Computed values

When orthorhombic VWP2 (Imm2) is calculated with optB88-vdW, the V/N is 14.1 Å³ per atom. We ran DFT (r2SCAN) on tetragonal MoPt2Al (P4/mmm) and found that its density of states within about 0.2 eV of the Fermi energy is 0.737 states/eV per atom and its avg. Fermi velocity v_F is 4.258 10⁵ m/s.